formula & space group & system & functional & remark & result \\
\hline
monoclinic hafnium(IV) oxide & P21/c & Cr_Hf center, charge -1, spin 3/2, about C1 symmetry, nucleus: O with 1 Cr at 1.92 Å and 2 Hf at 2.02 to 2.11 Å, 1.92 Å from the atom with the most spin & DFT-HSE06 & - & isotropic ¹⁷O hyperfine coupling a 3.54 MHz; axial ¹⁷O hyperfine coupling b (A∥ = a + 2b) 1.83 MHz; quadrupole coupling eQVzz/h of ¹⁷O -2.16 MHz; field-gradient asymmetry η 0.48; net spin on the atom (in its Voronoi cell) 0.025 electrons; net s spin on the atom (in its PAW sphere) -0.001 electrons \\
theta-aluminum(III) oxide & C2/m & F_O center, charge 0, spin 1/2, on the O site with 3 Al at a mean 1.79 Å, about Cs symmetry, nucleus: O with 3 Al at 1.76 to 1.87 Å, 3.05 Å from the atom with the most spin & PBEsol on HSE06 geometries & this charge is never the stable one & isotropic ¹⁷O hyperfine coupling a -33.0 MHz; axial ¹⁷O hyperfine coupling b (A∥ = a + 2b) -3.38 MHz; quadrupole coupling eQVzz/h of ¹⁷O 2.92 MHz; net spin on the atom (in its Voronoi cell) 0.041 electrons \\
alpha-quartz silicon(IV) oxide & P3221 & nearest-neighbor B_Si–V_O pair, charge 0, spin 1/2, about C1 symmetry, nucleus: O with 2 Si at 1.61 to 1.62 Å, 1.62 Å from the atom with the most spin, the lower in isotropic coupling's size of 2 such & PBEsol on HSE06 geometries & - & isotropic ¹⁷O hyperfine coupling a -93.2 MHz; axial ¹⁷O hyperfine coupling b (A∥ = a + 2b) -7.20 MHz; quadrupole coupling eQVzz/h of ¹⁷O -5.24 MHz; net spin on the atom (in its Voronoi cell) 0.055 electrons \\
HfZrO4 & Pc & C on O's site, polar orthorhombic phase, Hf and Zr in alternate (001) planes, charge -1, spin 1/2, on the O site with 2 Hf and 2 Zr at a mean 2.19 Å, about C1 symmetry, nucleus: O with 2 Hf at 2.08 to 2.11 Å and 1 Zr at 2.14 Å, 4.27 Å from the atom with the most spin & DFT-HSE06 & this charge is never the stable one & isotropic ¹⁷O hyperfine coupling a -9.84 MHz; axial ¹⁷O hyperfine coupling b (A∥ = a + 2b) -2.70 MHz; quadrupole coupling eQVzz/h of ¹⁷O 1.80 MHz; field-gradient asymmetry η 0.51; net spin on the atom (in its Voronoi cell) 0.015 electrons; net s spin on the atom (in its PAW sphere) 0.001 electrons \\